regular interfacial Si-N bond at polar 4H-SiC faces covered by nitrided SiO2, 0.3 Å into the amorphous SiO2 from interface 1, the Si face, (0001), of 4H-SiC against nitrided SiO2, total charge 0, reaction: Si-N + HF → Si-F + H-N
functional: r2SCAN + transition-state theory with a kT/h prefactor
remark: one path at one site in one model; an end point may not be fully relaxed; more than one step, with one saddle converged; not checked against measurements
common logarithm of the zero-point-corrected back-reaction rate in s⁻¹ at 125 °C: 2.4
common logarithm of the zero-point-corrected back-reaction rate in s⁻¹ at 400 °C: 6.9

O vacancy near the interface between amorphous HfO2 and monolayer WSe2, HfO2 on top, 6.3 Å into the amorphous HfO2 from interface 1, total charge 0, reaction: among the atoms of the O vacancy + H2, a step that breaks Hf-O, Hf-O, Hf-O and Hf-H and forms Hf-H and Hf-O
functional: HISS + transition-state theory with a kT/h prefactor
remark: one path at one site in one model; a more direct path may be much lower; not checked against measurements
common logarithm of the zero-point-corrected back-reaction rate in s⁻¹ at 125 °C: 8.7
common logarithm of the zero-point-corrected back-reaction rate in s⁻¹ at 400 °C: 10.7

an O vacancy near the interface of amorphous La2O3 on amorphous SiO2, 1.2 Å into the amorphous SiO2 from interface 1, total charge 0, reaction: Si-Si + a free H atom → Si• + H-Si, or a bridge of H
functional: r2SCAN+rVV10 + transition-state theory with a kT/h prefactor
remark: one path at one site in one model; may include a change elsewhere in the stack; not checked against measurements
common logarithm of the zero-point-corrected back-reaction rate in s⁻¹ at 125 °C: -0.4
common logarithm of the zero-point-corrected back-reaction rate in s⁻¹ at 400 °C: 5.3

near-interface Ge dangling bond with two Si and one Ge back-bonds at SiO2 on strain-relaxed Si0.5Ge0.5(001), 0.5 Å into the Si0.5Ge0.5 from interface 2, total charge +1, reaction: Ge-H + H in a bond of the channel → bare Ge + H2
functional: HSE06 + transition-state theory with a kT/h prefactor
remark: one path at one site in one model; this method missed its lab check
common logarithm of the zero-point-corrected back-reaction rate in s⁻¹ at 125 °C: 2.6
common logarithm of the zero-point-corrected back-reaction rate in s⁻¹ at 400 °C: 7.0

a Si dangling bond (backed by two Si and one O) near the interface of HfO2 on Si(001), 0.4 Å into the Si from interface 1, the upper (001) face of Si against HfO2, total charge 0, reaction: Si-H + NH3 → Si-NH2 + H2
functional: RPBE + transition-state theory with a kT/h prefactor
remark: one path at one site in one model; the products have a lower arrangement; not checked against measurements
common logarithm of the zero-point-corrected back-reaction rate in s⁻¹ at 125 °C: -4.9
common logarithm of the zero-point-corrected back-reaction rate in s⁻¹ at 400 °C: 2.6

normal In-O bond in the near-interface region of Al2O3 on cation-terminated In0.5Ga0.5As(001), 0.5 Å into the amorphous Al2O3 from interface 1, the upper cation-terminated (001) face of In0.5Ga0.5As against Al2O3, total charge 0, reaction: In-O + H2O → In-OH + H-O
functional: HSE06 + transition-state theory with a kT/h prefactor
remark: one path at one site in one model; the products have a lower arrangement; not checked against measurements
common logarithm of the zero-point-corrected back-reaction rate in s⁻¹ at 125 °C: 3.8
common logarithm of the zero-point-corrected back-reaction rate in s⁻¹ at 400 °C: 7.7

three-coordinated Si defect (2 × Si, 1 × O neighbors) near the interface of Si(001) with SiO2, 1.2 Å into the Si from interface 1, total charge 0, reaction: Si• + NH3 → Si-NH2 + H
functional: LC-ωPBE + transition-state theory with a kT/h prefactor
remark: one path at one site in one model; the bonds that change differ from those named; the released atom ends up bonded, not free; only one step of a longer route, starting from an intermediate; the products have a lower arrangement; not checked against measurements
common logarithm of the zero-point-corrected back-reaction rate in s⁻¹ at 125 °C: 6.8
common logarithm of the zero-point-corrected back-reaction rate in s⁻¹ at 400 °C: 9.6

O vacancy near the interface between amorphous Al2O3 and monolayer MoS2, Al2O3 on top, 6.2 Å into the amorphous Al2O3 from interface 1, total charge 0, reaction: the O vacancy + H2 → 2 H on its cations
functional: RPBE + transition-state theory with a kT/h prefactor
remark: one path at one site in one model; may include a change elsewhere in the stack; the H2 is bound to the site; more than one step, with one saddle converged; not checked against measurements
common logarithm of the zero-point-corrected back-reaction rate in s⁻¹ at 125 °C: -20.1
common logarithm of the zero-point-corrected back-reaction rate in s⁻¹ at 400 °C: -6.4

O vacancy close to the Al0.25Ga0.75N(0001)/Al2O3 interface, 2.7 Å into the amorphous Al2O3 from interface 1, the Ga face, (0001), of Al0.25Ga0.75N against Al2O3, total charge +2, reaction: H in the O vacancy + H on a nearby anion → the vacancy + H2
functional: r2SCAN + transition-state theory with a kT/h prefactor
remark: one path at one site in one model; the products have a lower arrangement; not checked against measurements
common logarithm of the zero-point-corrected back-reaction rate in s⁻¹ at 125 °C: 6.0
common logarithm of the zero-point-corrected back-reaction rate in s⁻¹ at 400 °C: 9.0

a regular Ga-O bond near the interface of Al2SiO5 on GaN(0001), 0.1 Å into the amorphous Al2SiO5 from interface 1, the Ga face, (0001), of GaN against Al2SiO5, total charge 0, reaction: Ga-O + H2 → Ga-H + H-O
functional: r2SCAN+rVV10 + transition-state theory with a kT/h prefactor
remark: one path at one site in one model; the products have a lower arrangement; not checked against measurements
common logarithm of the zero-point-corrected back-reaction rate in s⁻¹ at 125 °C: 10.6
common logarithm of the zero-point-corrected back-reaction rate in s⁻¹ at 400 °C: 11.8

As–As bonded As dangling bond with two further Ga back-bonds, close to the Al2O3-on-As-terminated GaAs(001) interface, 1.6 Å into the GaAs from interface 2, the lower As-terminated (001) face of GaAs against Al2O3, total charge 0, reaction: As• + NH3 → As-NH2 + H
functional: r2SCAN + transition-state theory with a kT/h prefactor
remark: one path at one site in one model; the released atom ends up bonded, not free; an end point may not be fully relaxed; the bonds that change differ from those named; more than one step, with one saddle converged; not checked against measurements
common logarithm of the zero-point-corrected back-reaction rate in s⁻¹ at 125 °C: 1.2
common logarithm of the zero-point-corrected back-reaction rate in s⁻¹ at 400 °C: 6.2

oxygen vacancy (V_O) in the vicinity of the β-Ga2O3(-201)/amorphous SiO2 interface, 0.9 Å into the β-Ga2O3 from interface 2, total charge +1, reaction: H in the O vacancy → the vacancy + H on a nearby anion
functional: HISS + transition-state theory with a kT/h prefactor
remark: one path at one site in one model; the products have a lower arrangement; not checked against measurements
common logarithm of the zero-point-corrected back-reaction rate in s⁻¹ at 125 °C: 7.9
common logarithm of the zero-point-corrected back-reaction rate in s⁻¹ at 400 °C: 10.2

three-coordinated Si defect (2 × Si, 1 × O neighbors) near the interface of Si(001) with HfSiO4, 0.7 Å into the Si from interface 1, the upper (001) face of Si against HfSiO4, total charge 0, reaction: Si• + H2O → Si-OH + H
functional: r2SCAN + transition-state theory with a kT/h prefactor
remark: one path at one site in one model; the released atom ends up bonded, not free; more than one step, with one saddle converged; not checked against measurements
common logarithm of the zero-point-corrected back-reaction rate in s⁻¹ at 125 °C: 1.1
common logarithm of the zero-point-corrected back-reaction rate in s⁻¹ at 400 °C: 6.2

In dangling-bond defect (two In–As back bonds, one In–O) in the interfacial region of HfO2 on In-terminated InAs(001), 0.3 Å into the InAs from interface 1, the upper cation-terminated (001) face of InAs against HfO2, total charge 0, reaction: among the atoms of In• + HF, a step that breaks As-In and F-H and forms As-H
functional: LC-ωPBE + transition-state theory with a kT/h prefactor
remark: one path at one site in one model; a more direct path may be much lower; not checked against measurements
common logarithm of the zero-point-corrected back-reaction rate in s⁻¹ at 125 °C: 1.5
common logarithm of the zero-point-corrected back-reaction rate in s⁻¹ at 400 °C: 6.4

dangling bond on a Si atom bound to one other Si and two O atoms in the vicinity of the SiO2 interface on (110) Si0.75Ge0.25 pseudomorphic to Si, 1.4 Å into the amorphous SiO2 from interface 1, total charge 0, reaction: Si-H + HCl → Si-Cl + H2
functional: r2SCAN + transition-state theory with a kT/h prefactor
remark: one path at one site in one model; the products have a lower arrangement; not checked against measurements
common logarithm of the zero-point-corrected back-reaction rate in s⁻¹ at 125 °C: -7.3
common logarithm of the zero-point-corrected back-reaction rate in s⁻¹ at 400 °C: 1.2

Ge dangling bond back-bonded to three Ge atoms near the GeO2/Ge(001) interface, 1.5 Å into the Ge from interface 2, total charge -1, reaction: Ge-H → H in one of that atom's back bonds
functional: HISS + transition-state theory with a kT/h prefactor
remark: one path at one site in one model; not checked against measurements
common logarithm of the zero-point-corrected back-reaction rate in s⁻¹ at 125 °C: 9.4
common logarithm of the zero-point-corrected back-reaction rate in s⁻¹ at 400 °C: 11.1

Si4O5N2/Si(001) interface with a nearby oxygen vacancy, 4.7 Å into the amorphous Si4O5N2 from interface 1, total charge 0, reaction: among the atoms of Si-Si + HF, a step that breaks F-H and forms Si-H and Si-F
functional: r2SCAN+rVV10 + transition-state theory with a kT/h prefactor
remark: one path at one site in one model; a more direct path may be much lower; may include a change elsewhere in the stack; the products have a lower arrangement; not checked against measurements
common logarithm of the zero-point-corrected back-reaction rate in s⁻¹ at 125 °C: -37.9
common logarithm of the zero-point-corrected back-reaction rate in s⁻¹ at 400 °C: -16.9

N dangling bond bonded to two Si, close to the interface of Si3N4 on (001) Si, 1.6 Å into the amorphous Si3N4 from interface 1, total charge 0, reaction: N-H → bare N + H in a nearby bond
functional: HISS + transition-state theory with a kT/h prefactor
remark: one path at one site in one model; the bonds that change differ from those named; the products have a lower arrangement; not checked against measurements
common logarithm of the zero-point-corrected back-reaction rate in s⁻¹ at 125 °C: 4.6
common logarithm of the zero-point-corrected back-reaction rate in s⁻¹ at 400 °C: 8.2

Ge_2Si≡Ge• centre near the interface of SiO2 on relaxed Si0.25Ge0.75(001), 0.5 Å into the Si0.25Ge0.75 from interface 2, total charge 0, reaction: Ge• + H2O → Ge-OH + H
functional: r2SCAN+rVV10 + transition-state theory with a kT/h prefactor
remark: one path at one site in one model; the bonds that change differ from those named; the released atom ends up bonded, not free; may include a change elsewhere in the stack; not checked against measurements
common logarithm of the zero-point-corrected back-reaction rate in s⁻¹ at 125 °C: 4.4
common logarithm of the zero-point-corrected back-reaction rate in s⁻¹ at 400 °C: 8.1